Within r2SCAN, olivine-type NaErGeO₄ (at 600 K) is found to have a lattice thermal conductivity κ_L in the a direction of 2.1 W/(m·K), a phonon thermal conductivity along b of 3.1 W/(m·K) and a κ_L,c of 2.3 W/(m·K). triclinic Pb₂AuI₇ [P1̄, No. 2] was studied in r²SCAN and r²SCAN+rVV10, where its largest ω_LO among the polar modes equals 186 cm⁻¹. Within r2SCAN, monoclinic Dy₂CuB₈O₁₆ [P2₁/c, No. 14] (at 300 K) is found to have a lattice thermal conductivity κ_L in the a direction of 6.1 W/(m·K), a phonon thermal conductivity along b of 3.3 W/(m·K) and a κ_L,c of 3.1 W/(m·K). monoclinic MgSc₂HfN₄ [P2/m, No. 10] was studied in r²SCAN with spin–orbit coupling (remark: The undoped crystal's own electrons and holes change the coefficient by 10 μV/K or more up to 10¹⁸ per cm³ at 300 K, up to 10²⁰ at 600 K and up to 10²⁰ at 900 K, and the second set's often at heavier doping and lower temperature too. Those values, of which some even have their sign reversed, hang on the gap, and on giving electrons and holes the same relaxation time. r2SCAN usually makes a gap too narrow. HSE06 gives these bands a gap of 0.72 eV), where its undoped electrical conductivity over relaxation time at room temperature equals 0.092 ×10¹⁸ per Ω m s, its undoped electrical conductivity over relaxation time at 600 K equals 1.2 ×10¹⁸ per Ω m s and its undoped electrical conductivity over relaxation time at 900 K equals 3.6 ×10¹⁸ per Ω m s. cubic Cr₄SnS₈ [F4̄3m, No. 216] (at 600 K) was studied in r2SCAN, where its phonon thermal conductivity (κ_ph) equals 6.6 W/(m·K), its κ_lat without phonon-isotope scattering equals 6.6 W/(m·K), its lattice contribution to the thermal conductivity with 100 nm grains equals 3.8 W/(m·K), its thermal diffusivity α (lattice only) equals 3.2 mm²/s, its isochoric heat capacity per unit volume equals 2.04 MJ/(m³ K) and its specific-heat-weighted anharmonic phonon linewidth in percent of frequency equals 1.4. ZnSbN [Cm] was studied in r²SCAN+rVV10 (remark: has imaginary modes), where its min. phonon freq. (imag. as negative) equals -50 cm⁻¹ and its largest phonon frequency in the Brillouin zone equals 2391 cm⁻¹. Electrons in lautite (CuAsS) [Pnma] was studied in r²SCAN with spin–orbit coupling (remark: The undoped crystal's own electrons and holes change the coefficient by 10 μV/K or more up to 10¹⁹ per cm³ at 300 K, up to 10²⁰ at 600 K and up to 10²⁰ at 900 K, and the second set's often at heavier doping and lower temperature too. Those values hang on the overlap, and on giving electrons and holes the same relaxation time. r2SCAN can close a real gap. HSE06 gives these bands a gap of 0.57 eV), where its S at carrier concentration 1e+18 cm⁻³ and T = 600 K equals -69 μV K⁻¹, its S at carrier concentration 1e+19 cm⁻³ and T = 600 K equals -90 μV K⁻¹, its S at carrier concentration 1e+20 cm⁻³ and T = 600 K equals -168 μV K⁻¹ and its S at carrier concentration 1e+21 cm⁻³ and T = 600 K equals -70 μV K⁻¹. Within r2SCAN, monoclinic Ba₂SrY₂Cu₂PtO₁₀ [C2/m, No. 12] is found to have a square root of the a-axis mean-square displacement of Pt at 298 K of 0.056 Å, a r.m.s. amplitude of vibration of platinum parallel to the b axis at 298 K of 0.061 Å, an rms thermal displacement of Pt atoms parallel to c at 298 K of 0.056 Å, a square root of the a-axis mean-square displacement of O at 298 K of 0.083 Å, a r.m.s. amplitude of vibration of oxygen parallel to the b axis at 298 K of 0.085 Å and an rms thermal displacement of O atoms parallel to c at 298 K of 0.087 Å. Within r2SCAN, Na5ErMo4O16 [I41/a] is found to have an rms thermal displacement of O atoms parallel to c at 298 K of 0.111 Å and a √⟨u_⊥c²⟩ of O at 298 K of 0.112 Å. hexagonal BaFe₄O₇ [P6₃/m, No. 176] was studied in r²SCAN+U (remark: without LO-TO splitting), where its highest Γ-point phonon frequency equals 807 cm⁻¹. Within r²SCAN+rVV10, monoclinic V₃MoS₈ [Cm, No. 8] is found to have an averaged V self-IFC of 258 N/m, an averaged Mo self-IFC of 341 N/m and an averaged S self-IFC of 172 N/m. Within r²SCAN+rVV10 and r²SCAN, trigonal RhSeF [P3m1, No. 156] is found to have an average LO phonon energy of 35 meV.